DFT results

Crystal  System  Theory  Remark  ⁷¹Ga quadrupolar coupling constant C_Q [MHz]
low-density non-crystalline InGaZnO4 (mass density 4.75 g/cm³)  Ga atom (bonded to 4 O at 1.79 to 1.94 Å), defect-free, quenched sample 5  LAK on r2SCAN geometries  such values missed their lab check; a learned potential made the glass; the sign means little, as η is near 1  22.6